Simulation summary

Task: estimate the PBEsol result for ilmenite-type ZnGeO₃ [R-3, rhombohedral] (+0.75% shear strain between [0001] and [1-100]).
Answer: energy relative to the unstrained cell 0.049 meV/atom and shear stress 0.221 GPa

Q: What does HSE06 give for Ag2SbInTe4 [C2]?
A: The volume is 35.9 Å³ per atom.

Q: What does r²SCAN give for K₂CaSe₂ [P-3m1, trigonal] (+1.6% biaxial strain in the (10-10) plane)?
A: The volume is 32.1 Å³ per atom.

Q: What does HSE06 give for NaBaAgTiS4 [I-4]?
A: The calculated smallest direct gap is 2.064 eV and the hole mass (harmonic mean over directions) is 0.721 m_e.

Q: What does HSE06 give for Co₂LuAs₂ [I4/mmm, tetragonal]?
A: The calculated band gap is 0.00 eV.

Task: estimate the HSE12 result for AlZr₃O [Cmcm, orthorhombic] (+0.5% biaxial strain in the (001) plane).
Answer: calculated band gap 0.00 eV

Task: estimate the r²SCAN result for CoMoNb [P3m1, trigonal].
Answer: net magnetic moment 0.49 μB per atom

Task: estimate the PET-OMAD-S (machine-learned potential) result for Ag₄Lu [I4/m, tetragonal].
Answer: shear modulus (Hill average) 25.82 GPa, Young's modulus (Hill average) 70.60 GPa, elastic constant C11 119.8 GPa, elastic constant C12 57.88 GPa, elastic constant C13 86.78 GPa and elastic constant C33 94.59 GPa